Calculated properties

## 6-atom zinc cluster on the bare (0001) face of β-Si3N4, lowest form found, unreacted with the surface
HSE06+D3(BJ)//r²SCAN+rVV10 results
remark: the same calculation in r2SCAN+rVV10 missed its lab check; the intact adatom is only metastable; the surface is metastable, as it has a lower form; the flat form isn't level
binding energy per atom against isolated adatoms (positive if bound): 0.18 eV